First-principles data

When the Y-Mo-Pb compound YMoPb [P4/nmm] is calculated with DFT (r2SCAN), the theoretical density is 9.366 g/cm³, the mean nearest-neighbour distance is 2.943 angstrom, the unit-cell parameter a is 4.143 angstrom, the c-axis lattice parameter is 8.101 angstrom and the average nearest-neighbor distance at the 9-coordinate Pb site is 2.998 angstrom. When SrNi2In2 [I4/mmm] is calculated with DFT (r2SCAN), the theoretical density is 6.948 g/cm³, the mean nearest-neighbour distance is 2.662 angstrom, the unit-cell parameter a is 4.419 angstrom, the c-axis lattice parameter is 10.64 angstrom and the average nearest-neighbor distance at the 5-coordinate Ni site is 2.601 angstrom. When InGa3TeSe2S [Cm] is calculated with r2SCAN+D3(BJ), the theoretical density is 4.960 g/cm³, the mean nearest-neighbour distance is 2.467 angstrom, the unit-cell parameter a is 16.86 angstrom, the cell parameter along the b axis is 3.857 angstrom, the c-axis lattice parameter is 6.689 angstrom and the interaxial angle β in the conventional cell is 99.10 °. We ran DFT (r2SCAN) on Ca3W2As6 [I4/mmm] and found that its theoretical density is 5.735 g/cm³, its mean nearest-neighbour distance is 2.563 angstrom, its unit-cell parameter a is 4.644 angstrom, its c-axis lattice parameter is 25.18 angstrom and its average first-shell bond length around the As site is 2.454 angstrom. We ran DFT (r2SCAN) on Ta2Ru [P-3m1] and found that its theoretical density is 15.71 g/cm³, its mean nearest-neighbour distance is 2.737 angstrom, its unit-cell parameter a is 4.521 angstrom, its c-axis lattice parameter is 5.529 angstrom and its smallest separation between any ruthenium atom and another atom is 2.725 angstrom. We ran DFT (r2SCAN) on the Mn-Ir compound MnIr8 [I4/mmm] and found that its theoretical density is 20.87 g/cm³, its mean nearest-neighbour distance is 2.700 angstrom, its unit-cell parameter a is 8.134 angstrom, its c-axis lattice parameter is 3.831 angstrom and its average nearest-neighbor distance at the 12-coordinate Ir site is 2.711 angstrom. When Co5IrNi2Si4 (cobalt iridium nickel silicide) [I-42m] is calculated with DFT (r2SCAN), the theoretical density is 8.045 g/cm³, the mean nearest-neighbour distance is 2.267 angstrom, the unit-cell parameter a is 5.288 angstrom, the c-axis lattice parameter is 10.58 angstrom, the mean interatomic distance between iridium and its 4 nearest neighbouring atoms is 2.331 angstrom and the mean interatomic distance between cobalt and its 4 nearest neighbouring atoms is 2.283 angstrom. When Na2ThPbSeS3 [Pm] is calculated with DFT (r2SCAN), the theoretical density is 5.299 g/cm³, the mean nearest-neighbour distance is 2.862 angstrom, the unit-cell parameter a is 7.104 angstrom, the cell parameter along the b axis is 4.217 angstrom, the c-axis lattice parameter is 7.344 angstrom and the interaxial angle β in the conventional cell is 109.8 °. When Hf3Al4B2 [R32] is calculated with DFT (r2SCAN), the theoretical density is 8.092 g/cm³, the mean nearest-neighbour distance is 2.355 angstrom, the unit-cell parameter a is 6.617 angstrom, the c-axis lattice parameter is 10.80 angstrom, the mean interatomic distance between boron and its 3 nearest neighbouring atoms is 2.137 angstrom and the mean interatomic distance between aluminum and its 3 nearest neighbouring atoms is 2.244 angstrom. We ran DFT (r2SCAN) on the Sc-Ni-Co-In compound ScNiCoIn [F-43m] and found that its theoretical density is 7.564 g/cm³, its mean nearest-neighbour distance is 2.704 angstrom, its unit-cell parameter a is 6.245 angstrom and its average nearest-neighbor distance at the 8-coordinate Ni site is 2.704 angstrom. When Al4P2AsSb [R3m] is calculated with DFT (r2SCAN), the theoretical density is 3.284 g/cm³, the mean nearest-neighbour distance is 2.423 angstrom, the unit-cell parameter a is 4.027 angstrom, the c-axis lattice parameter is 39.60 angstrom and the average nearest-neighbor distance at the 4-coordinate Al site is 2.472 angstrom. When Be5NbO6 (beryllium niobium oxide) [C2/m] is calculated with DFT (r2SCAN), the theoretical density is 4.098 g/cm³, the mean nearest-neighbour distance is 1.662 angstrom, the unit-cell parameter a is 4.544 angstrom, the cell parameter along the b axis is 9.570 angstrom, the c-axis lattice parameter is 4.481 angstrom and the interaxial angle β in the conventional cell is 103.3 °.